Computed values

[a learned potential, quasi-harmonic to first order, on a structure that the potential relaxed and DFT didn't] nickel trifluoride (No. 148): direction-averaged linear CTE at 300 K (MLIP) = 17.1 ×10⁻⁶ K⁻¹, MLIP-predicted mode-averaged Gruneisen parameter at T = 300 K = 0.87, thermal pressure coefficient at 300 K from a machine-learning potential = 2.67 MPa/K, axial thermal expansivity along a at T = 300 K using a machine-learned force field = 22.4 ×10⁻⁶ K⁻¹, linear thermal expansivity parallel to b at T = 300 K (machine-learned force field) = 22.4 ×10⁻⁶ K⁻¹, αc (300 K, MLIP) = 6.6 ×10⁻⁶ K⁻¹